Computed values

Si(110) covered with hydrogen except at the reacting site, band of the bend of SiH bonded to three Si (2 modes per cell) at the reacting site after the step SiH4(g) → SiH3* + H* (at two bonded surface atoms (bare Si and bare Si)), in-plane cell area of 1.3 nm² by DFT-PBEsol (remark: not checked against measurements; the product may have lower forms) -> IR intensity per cell with the field normal to the surface 0.9 km/mol